Calculated properties

1. Rh3Cu (space group P4/mmm): PBEsol (remark: without LO-TO splitting) highest zone-center phonon 260 cm⁻¹
2. ordered BeSnP0.5As1.5 (space group C2), (001) biaxial strain, ε = +1.5%: PBEsol (remark: without LO-TO splitting) highest zone-center phonon 539 cm⁻¹